heazlewoodite (nickel subsulfide) | RPBE | magnetic moment per atom: 0.00 μ_B/atom